Computed values

gaseous Mo(CH3N(CH3)NH)Br3 was studied in PBE0-D3(BJ)//ωB97X-D3(BJ) (remark: the singlet is spin-contaminated, so the true gap may be twice this), where its energy of the singlet relative to the triplet equals 33.8 kJ/mol.